formula & space group & functional & formation energy [eV per atom] \\
\hline
CsSbS2 & C2/c & r2SCAN+rVV10 & -0.87 \\